## WSiC₂ [No. 156]
vdW-DF-C09 results
average DOS within approximately ±0.4 eV of the Fermi level: 0.340 states/eV per atom